{"compound": "NaNiTl2F6", "space_group": "I4/mmm", "system": "keeping the NaPdTl2F6 lattice", "method": "DFT (r2SCAN)", "magnetization M [μB/atom]": 0.10}
{"compound": "NiTa2Cl12", "space_group": "P-1", "method": "B1WC", "magnetization M [μB/atom]": 0.13}
{"compound": "Na2VS2F", "space_group": "C2/m", "system": "under +1.12% shear between [010] and [100]", "method": "DFT (r2SCAN)", "magnetization M [μB/atom]": 0.00}
{"compound": "MnPd", "space_group": "P4/mmm", "system": "+0.75% [001] uniaxial strain", "method": "DFT (LDA)", "magnetization M [μB/atom]": 0.00}
{"compound": "FePd2Ni", "space_group": "P2/m", "method": "r²SCAN+SOC", "magnetization M [μB/atom]": 1.14}
{"compound": "LaNiO6Br", "space_group": "P312", "system": "parallel magnetic moments", "method": "AM05", "magnetization M [μB/atom]": 0.22}
{"compound": "U2RuGa8", "space_group": "P4/mmm", "system": "+1.6% [001] uniaxial strain", "method": "hybrid DFT (HSE06)", "remark": "not the ground state; doubtful", "magnetization M [μB/atom]": 0.50}
{"compound": "IrCo6Pt", "space_group": "P-6m2", "method": "hybrid DFT (HSE06)", "magnetization M [μB/atom]": 1.69}
{"compound": "Ti3WO8", "space_group": "Immm", "method": "DFT (r2SCAN)", "magnetization M [μB/atom]": 0.16}
{"compound": "Ca2Ti2As2OCl2", "space_group": "I4/mmm", "system": "under biaxial strain of +1.5% in the (001) plane, other dimensions fixed", "method": "DFT (r2SCAN)", "magnetization M [μB/atom]": 0.18}
{"compound": "RbCaVI2Cl4", "space_group": "C2", "system": "FM", "method": "mBEEF", "magnetization M [μB/atom]": 0.22}
{"compound": "NpP", "space_group": "Pm-3m", "method": "mBEEF", "magnetization M [μB/atom]": 1.99}